With r2SCAN, we obtain for rhombohedral sodium metaborate (R-3c, #167) a high-frequency dielectric constant of 2.37, a frequency of the lowest-lying optic mode at the zone centre of 60 cm^-1 and a frequency of the highest optical mode at the Γ point (LO–TO splitting included) of 1582 cm^-1. Calculations on hexagonal Mg2MoN4W (P-6m2, #187) with r2SCAN yield a crystal density of 8.26 g/cm³, a ΔE vs. competing phases of 0 meV per atom and an atomization energy per atom of 5.59 eV atom⁻¹. With r2SCAN, we obtain for cubic O7TiV2 (Pa-3, #205) an ε_elec from r2SCAN of 4.86. With r2SCAN, we obtain for LaInN2 (I-42d) a calculated direct gap Eg^dir of 1.51 eV.